{"formula": "Cd₂SrS₃", "sg": "Immm", "xc": "PBEsol", "remark": "doubtful", "average high-frequency dielectric constant": 7.695, "mean long-wavelength refractive index": 2.774}
{"formula": "Ga2Al3As3Sb2", "sg": "Imm2", "xc": "PBEsol", "remark": "doubtful", "average high-frequency dielectric constant": 12.63, "mean long-wavelength refractive index": 3.554}
{"formula": "Ba3BPO3", "sg": "P63/mmc", "xc": "PBEsol", "average high-frequency dielectric constant": 5.250, "mean long-wavelength refractive index": 2.291}
{"formula": "KMg₂InSe₂S₂", "sg": "Fmm2", "xc": "r2SCAN", "average high-frequency dielectric constant": 4.339, "mean long-wavelength refractive index": 2.083}
{"formula": "CsMg₄As₃", "sg": "P4/mmm", "xc": "PBEsol", "remark": "doubtful", "average high-frequency dielectric constant": 7.697, "κl,avg (300 K) [W/(m·K)]": 2.082, "κph(300 K) perpendicular to the c axis [W/(m·K)]": 2.795, "isotropic average of the lattice thermal conductivity tensor at 300 K in the absence of isotopic disorder [W/(m·K)]": 2.139, "mean long-wavelength refractive index": 2.774}
{"formula": "Sc₃Ga₂Al₂N₇", "sg": "R3̄m", "xc": "PBEsol", "remark": "doubtful", "average high-frequency dielectric constant": 9.264, "mean long-wavelength refractive index": 3.044}
{"formula": "CsBrF₂", "sg": "Pnnm", "case": "under an applied pressure of 6 GPa", "xc": "r2SCAN+D4", "average high-frequency dielectric constant": 2.830, "mean long-wavelength refractive index": 1.682}
{"formula": "K₃LuBr₆", "sg": "C2/m", "case": "constrained to the K₃LaBr₆ lattice", "xc": "r2SCAN+D3(BJ)-ATM", "average high-frequency dielectric constant": 2.540, "mean long-wavelength refractive index": 1.594}
{"formula": "CdSnSiO5", "sg": "C2/c", "xc": "AK13", "average high-frequency dielectric constant": 3.209, "mean long-wavelength refractive index": 1.791}
{"formula": "RbAg₃TeSe", "sg": "P3m1", "xc": "PBEsol", "average high-frequency dielectric constant": 5.864, "mean long-wavelength refractive index": 2.421}
{"formula": "Cs2HfBr2I4", "sg": "C2/m", "xc": "PBEsol", "average high-frequency dielectric constant": 4.096, "mean long-wavelength refractive index": 2.024}
{"formula": "Rb2InGaH4", "sg": "Amm2", "xc": "r2SCAN", "remark": "doubtful: two programs disagree under PBEsol", "average high-frequency dielectric constant": 5.440, "mean long-wavelength refractive index": 2.332}